Calculated properties

CoCp(CO)2 adsorbed on hydroxylated monoclinic ZrO2(-111), with 4.5 bridging OH per nm², intact molecule, surface coverage 0.75 nm^-2 / r²SCAN+rVV10 / shortest adsorbate–surface O–Zr distance 2.68 Å / shortest H···O hydrogen-bond distance (surface O-H donor) 1.94 Å / maximum adsorption-induced Co–C bond length change -0.045 Å / maximum adsorption-induced C–C bond length change 0.028 Å